## GeIBr2 (space group C2/m, no. 12), under 8 GPa pressure
r2SCAN+rVV10 results
volume: 26.9 A^3/atom

## TlGaCl3F3 (space group P1)
DFT (PBEsol) results
enthalpy of formation: -1.51 eV atom⁻¹

## MgB2C2 (space group Pnnm, no. 58)
r2SCAN meta-GGA results
maximum first-shell bond length around magnesium: 2.445 Å

## Sc2O2S (space group P-3m1), +1.5% biaxial strain in the (0001) plane
HSE06 hybrid DFT results
calculated E_gap: 3.30 eV

## Nb5Mo (space group P4/mmm)
r2SCAN-L results
density of electronic states g(E) within roughly 0.2 eV on either side of the Fermi level: 1.224 states/eV per atom

## RuV2 (space group P-3m1, no. 164), same cell size and shape as Ta2Ru
DFT (PBEsol) results
density of electronic states g(E) within roughly 0.2 eV on either side of the Fermi level: 0.796 states/eV per atom
polarization-averaged intraband plasma energy: 3.784 eV
ħω_p,ab: 3.659 eV
free-carrier plasma energy in the c direction: 4.021 eV
directionally averaged resistivity–mean free path product: 14.04 10⁻¹⁶ Ω m²
product of resistivity and electron mean free path in the ab plane: 14.84 10⁻¹⁶ Ω m²

## Ir3LuB2 (space group P6/mmm, no. 191)
r2SCAN meta-GGA results
enthalpy of formation: -0.73 eV atom⁻¹

## Al2GaInP2Sb2 (space group Pm, no. 6)
HISS+SOC results
electron effective mass m*: 0.20 m0